When the Y 3d5/2 core level of Ga₃RuY (Pm3̄m, no. 221) is calculated with HSE06 hybrid DFT, the Fermi-level-referenced binding energy (BE) is 154.74 eV. We ran r2SCAN meta-GGA on the Ti 2p core level of CN₃Ti₄ (Pm3̄m, no. 221) (reference: titanium, in space group 194) and found that its Fermi-level-referenced binding energy (BE) is 454.69 eV, its core-level shift is 0.89 eV, its initial-state contribution to the core-level shift is 0.91 eV and its screening contribution to ΔE_B is -0.02 eV. When the Cu 2p core level of Cu₂O₅Sr₂ (Pbam, no. 55) (reference: copper, in space group 225) is calculated with r2SCAN meta-GGA, the Fermi-level-referenced binding energy (BE) is 931.94 eV, the core-level shift is -0.76 eV, the initial-state contribution to the core-level shift is 0.58 eV and the screening contribution to ΔE_B is -1.34 eV. When the Te 3d core level of SnTeZr (P4/nmm, no. 129) (reference: NiTe2, in space group 164) is calculated with r2SCAN meta-GGA, the Fermi-level-referenced binding energy (BE) is 573.04 eV, the core-level shift is 0.42 eV, the initial-state contribution to the core-level shift is -0.11 eV and the screening contribution to ΔE_B is 0.54 eV. We ran HSE06 hybrid DFT on the Si 2p3/2 core level of fluorite-type CoSi₂ and found that its Fermi-level-referenced binding energy (BE) is 99.23 eV. When the Sn 3d5/2 core level of antiperovskite OSnSr₃ (Pm3̄m, no. 221) is calculated with HSE06 hybrid DFT (remark: The crystal has few states at the Fermi level, so the lifted electron may raise that level in the supercell, and the energy with it. In r2SCAN such crystals' lines lay up to 0.8 eV above those with the electron taken out), the Fermi-level-referenced binding energy (BE) is 481.86 eV. We ran r2SCAN meta-GGA on the Si 2p core level of Nb₅Si₃ (I4/mcm, no. 140) (reference: silicon, in space group 227) and found that its Fermi-level-referenced binding energy (BE) is 98.70 eV, its core-level shift is -0.09 eV, its initial-state contribution to the core-level shift is 0.08 eV and its screening contribution to ΔE_B is -0.17 eV. We ran r2SCAN meta-GGA on the Al 2p core level of 211 MAX phase AlCTi₂ (reference: aluminium, in space group 225) and found that its Fermi-level-referenced binding energy (BE) is 71.80 eV, its core-level shift is -0.90 eV, its initial-state contribution to the core-level shift is -1.03 eV and its screening contribution to ΔE_B is 0.13 eV.